First-principles data

Ni2YCaAs2 (space group #164), Zr_Ca defect, 1 in every 4 substituted | r2SCAN+SOC | energy of substitution 0.32 eV
Al2Ag3La (space group #191), Si_Al defect, 1 in every 12 substituted | PET-OMat-S (machine-learned potential) | energy of substitution 0.38 eV
WN2 (space group #227), Mo_W defect, 1 in every 8 substituted | WC | energy of substitution 0.39 eV
NiGdO3 (space group #167), Ti_Gd defect, 1 in every 8 substituted | r2SCAN (remark: doubtful: it includes the strain energy of another functional's geometry) | energy of substitution 1.30 eV
Sn2Ge7Si7 (space group Pm), Al substituting for Sn (next to 3 Ge and 1 Si), 1 in 4 | PBEsol | energy of substitution -0.08 eV
Pt2Mg (space group #141), Zn_Mg defect, 1 in every 8 substituted | r2SCAN | energy of substitution 0.83 eV
ordered Ga0.8Al0.2Sb (space group #22), Ge_Sb defect (site 3 of 3), 1 in every 15 substituted | PBEsol | energy of substitution 0.14 eV
InAl4P2As3 (space group Imm2), Sn substituting for Al (site 1 of 4), 1 in 12 | mBEEF (remark: doubtful: it includes the strain energy of another functional's geometry) | energy of substitution 2.41 eV
CaPd4Al6 (space group P-6m2), Ni substituting for Pd (9-fold site), 1 in 12 | mBEEF (remark: doubtful: it includes the strain energy of another functional's geometry) | energy of substitution 0.56 eV
Bi3La8Te4Se (space group #166), Sb_Bi defect, 1 in every 6 substituted | r2SCAN | energy of substitution -0.56 eV
tetragonal FeSi2, Ir_Si defect, 1 in every 16 substituted | PBEsol | energy of substitution 0.80 eV
ordered ZnS0.75Se0.25 (space group #26), Ga_Zn defect (site 2 of 4), 1 in every 16 substituted | r2SCAN+D3(BJ) (remark: doubtful: it includes the strain energy of another functional's geometry) | energy of substitution 1.83 eV
Ga2Ba3Si2 (space group #12), Ge_Si defect, 1 in every 10 substituted | HSE06 (remark: doubtful: it includes the strain energy of another functional's geometry) | energy of substitution -0.42 eV
Hf3S2SeTe3 (space group Cm), Bi substituting for Hf (next to 2 S, 1 Se and 3 Te), 1 in 9 | vdW-DF (remark: doubtful: it includes the strain energy of another functional's geometry) | energy of substitution 3.17 eV
cubic Laves phase Co2Nb, Bi_Co defect, 1 in every 16 substituted | r2SCAN | energy of substitution 1.81 eV
Ti5Ge3 (space group #193), Co_Ge defect, 1 in every 12 substituted | HSE06 | energy of substitution 2.70 eV